## amorphous Ga-Zn-O with Ga:Zn = 1:1, nearest metal to an H on metal at an O vacancy holding one H (charge -1; with two electrons trapped on metals)
HSE06 ΔSCF on r²SCAN geometries results
remark: not checked against measurements; a learned potential made the glass; without the cell's charged background, about 0.2 eV higher per unit of positive charge; some sites may ionize in a larger cell; some sites include a lasting rearrangement of the glass
Ga 2p ⟨ΔEb⟩ over 11 Ga sites (zero at the mean Ga binding energy of the film without defects): -0.11 eV
Ga 2p BE shift vs. the defect-free film's Ga mean (lowest of 11 Ga sites): -0.64 eV
maximum ΔEB(Ga 2p) over 11 Ga-occupied sites, referenced to the mean for Ga in the defect-free film: 0.56 eV